Simulation summary

When a two-dimensional crystal of NbW3Te8 is calculated with r²SCAN, the formation enthalpy is -0.17 eV/atom.
We ran GGA-PBEsol on a RuNi(11-20) slab (#156) (3.9 Å slab) and found that its workfunction is 4.56 eV.
When Nb6Mo5Pt (#71) is calculated with GGA-PBEsol, the electronic density of states near the Fermi level (within about 0.4 eV) is 0.600 states/eV per atom, the VRH shear modulus G is 98.18 GPa, the VRH-averaged elastic modulus E is 258.6 GPa, the isotropic Poisson ratio (VRH) is 0.317, the vL (polycrystal) is 5.916 km s⁻¹ and the polycrystalline transverse sound velocity is 3.062 km s⁻¹.
We ran BEEF-vdW on Ca3IrIn3Ge2 (P31m) and found that its electronic density of states near the Fermi level (within about 0.4 eV) is 0.532 states/eV per atom.